DFT results

crystal & system & theory & remark & log10 of the association constant at 25 °C \\
\hline
aqueous-phase ligand substitution [Ni(H2O)6]²⁺ + NO2⁻ → [Ni(NO2)(H2O)4]⁺ + 2 H2O & ligand, in any protonation state: nitrite & PBE0-D3(BJ)/SMD//B3LYP-D4 with no outer waters & the same calculation in ωB97M-V/SMD missed its lab check; the method's mean absolute error on like measurements is 8.8 log units & 4.8 \\
the aqueous equilibrium [Cu(H2O)6]²⁺ + C3H6NO2⁻ ⇌ [Cu(C3H6NO2)(H2O)3]⁺ + 3 H2O & ligand, in any protonation state: L-alaninate & r2SCAN-D4/SMD//B3LYP-D4 with 12 explicit outer waters & the same calculation in ωB97M-V/SMD missed its lab check; the method's mean absolute error on like measurements is 1.9 log units & 11.7 \\